Compound & Space group & System & Method & Remark & Result \\
\hline
Hf6AlInP2 & Amm2 & - & DFT-r2SCAN & - & density of states within about 0.4 eV of the Fermi level 0.597 states/eV per atom; energy of mixing from Hf3AlP and Hf3InP in the Cmcm structure -4.454 meV/atom \\
cubic MgMnCr$_4$Se$_8$ & #216 & neutral Mg self-interstitial (Mg$_{i}$), 28-atom cell, μ$_i$ = μ$_i$(pure element) & SCAN & doubtful: it includes the strain energy of another functional's geometry & defect formation energy 0.51 eV \\
Sr2HgGe & Fm-3m & - & DFT-r2SCAN & - & volume 29.7 Å³/atom \\
monoclinic Ni$_2$Zr$_3$Ge$_4$ & #12 & neutral Ge vacancy (V$_{Ge}$) (3-fold site), simulation box of 27 atoms & DFT-r2SCAN & - & density of states within about 0.4 eV of the Fermi level 0.504 states/eV per atom \\
orthorhombic Ca$_5$Mg$_3$C$_{16}$ & #69 & - & DFT-r2SCAN & - & hole mass (harmonic mean over directions) 1.543 m_e \\
orthorhombic Pb$_6$Se$_5$Te & #47 & substitutional As impurity at the Se site (As$_{Se}$) (site 2 of 3), sublattice concentration 1/20 & PET-OMat-S (machine-learned potential) & - & substitution energy 1.36 eV \\
BaLaCuO4 & Fmm2 & - & PBEsol+DMFT & - & largest lasting moment of a d shell in the paramagnet 0.179 μB; largest instantaneous moment of a d shell 0.931 μB; mass enhancement of the quasiparticles 1.364 \\
cubic CoV & #221 & (110) surface, film 8.1 angstroms in thickness & optB88-vdW & doubtful: it includes the strain energy of another functional's geometry & surface energy 2.49 J/m2 \\
SrCuBiSe3 & P21/m & (010) surface, 4.1 Å film & DFT-r2SCAN & - & calculated smallest direct gap 1.713 eV \\
tetragonal FePtCu$_2$ & #119 & (100) surface, film 5.5 angstroms in thickness & DFT-PBEsol & - & work function 4.96 eV \\
rhombohedral Sr$_2$SbBr & #166 & - & DFT-PBEsol & - & lowest optical phonon at the zone centre (negative if imaginary) 57.87 cm⁻¹ \\
monoclinic Ir$_3$Rh$_3$Al$_8$ & #6 & - & DFT-r2SCAN & - & density of states within about 0.4 eV of the Fermi level 0.386 states/eV per atom; energy of mixing from Ir3Al4 and Rh3Al4 in the R-3m structure 14.17 meV/atom \\
monoclinic ZrGa$_2$Al$_3$ & #15 & (001) surface, film 7.8 angstroms in thickness & r²SCAN+SOC & - & surface energy 0.79 J/m2 \\
tetragonal ScNi$_2$Al$_2$ & #129 & (100) surface, film 5.7 angstroms in thickness & DFT-r2SCAN & - & density of states within about 0.2 eV of the Fermi level 0.694 states/eV per atom \\
tetragonal Hf$_3$Mn$_2$Pd & #123 & (110) surface, film 4.5 angstroms in thickness & HSEsol & - & calculated band gap 0.00 eV \\
In$_2$AuCoSb$_2$ & - & film with its surfaces parallel to the (11$\bar{2}$0) planes, film thickness ~9 Å, plane indexed on the ordered lattice, Sn replacing the outermost In atoms & rev-vdW-DF2 & - & density of states within about 0.2 eV of the Fermi level 0.610 states/eV per atom \\